Simulation summary

compound  symmetry  case  theory  remark  result
PbCdF4  P4/mmm  at 5 GPa  HSE06  -  ΔV/V0 -5.065 %
CsCl-type LaIn  Pm-3m  -  AM05  -  atomic volume 29.6 Å³ per atom
LuSc2ZnN  P4/mmm  -  r2SCAN  -  atomic volume 17.8 Å³ per atom
TiSiO4  Cmmm  -  SevenNet-l3i5 (machine-learned potential)  -  E_f -2.77 eV atom⁻¹
Ag3In2Sn2  I4mm  +1% biaxial strain in the (001) plane  PET-OMat-S (machine-learned potential)  -  strain energy per atom 0.534 meV atom⁻¹; mean biaxial stress (tension positive) 0.373 GPa
PtZn7  Fm-3m  +0.5% biaxial strain in the (110) plane  r2SCAN  doubtful: the k-mesh, or the interpolation on it, may be too coarse  strain energy per atom 0.300 meV atom⁻¹; mean biaxial stress (tension positive) 0.884 GPa
TaV5  P-3m1  -  SCAN  -  electronic DOS in a window of about ±0.2 eV centered on the Fermi energy 1.609 states/eV per atom
InGaCl6  C2  -  evGW@r²SCAN  -  computed band gap 7.09 eV
Mo4GaC2P  P-6m2  -  PET-OMat-S (machine-learned potential)  -  E_f -0.21 eV atom⁻¹
PdRuF6  P312  -  PBEsol  -  electronic DOS in a window of about ±0.2 eV centered on the Fermi energy 0.824 states/eV per atom; degree of spin polarisation around EF -43.48 %; maximum local spin moment 1.234 μB
Y4CGe2  I4/mmm  -  SCAN+rVV10  -  electronic DOS in a window of about ±0.2 eV centered on the Fermi energy 0.099 states/eV per atom
GeSi5C6  P-4m2  on the lattice of SnSi5C6  PBEsol  -  bulk elastic modulus 174 GPa
Sn5Se7  P-3m1  -  mBEEF  doubtful: it includes the strain energy of another functional's geometry  E_f -0.29 eV atom⁻¹
Zr2NiSi2  Immm  -  r2SCAN  -  E_f -0.93 eV atom⁻¹
Ir2Al3  I4/mmm  -  PBEsol  -  electronic DOS in a window of about ±0.2 eV centered on the Fermi energy 0.605 states/eV per atom
V2MnAl  P4_2/mmc  -  PBEsol  -  electronic DOS in a window of about ±0.2 eV centered on the Fermi energy 0.628 states/eV per atom
Hg3STe2  C2  C2 order with 48% unlike pairs  MACE-MPA-0 (machine-learned potential)  -  bulk elastic modulus 14 GPa
V3Cr3Sb2  R32  at 5 GPa  r2SCAN  -  cell length a 6.761 Å; length of lattice vector c 8.296 Å; crystal density 8.379 g/cm^3; average nearest-neighbor distance ⟨dNN⟩ 2.457 Å; shortest bond length from Sb to its first coordination sphere 2.654 Å; longest Sb–neighbour distance in the first coordination sphere 2.697 Å
Pb3Sn2SSe4  R3m  -  PBEsol  doubtful: the gap is so narrow that the bands may be crossed or inverted  computed minimum vertical band gap 0.023 eV
Co7Ag  Fmm2  +3% biaxial strain in the (001) plane  PBEsol+DMFT  -  computed band gap 0.00 eV
C3H12GaN  R3m  at 4 GPa  rVV10  without LO-TO splitting  highest optical phonon frequency at Γ 3064 cm-1
In3Ga4AlP8  Pm  -  GW (G₀W₀@r²SCAN)  -  computed band gap 1.85 eV
Ru6Zn5P  Immm  -  SG4  doubtful: it includes the strain energy of another functional's geometry  E_f -0.05 eV atom⁻¹
Rh6CuNiAl4  I4/mmm  +2.4% biaxial strain in the (001) plane  PBEsol  -  atomic volume 13.2 Å³ per atom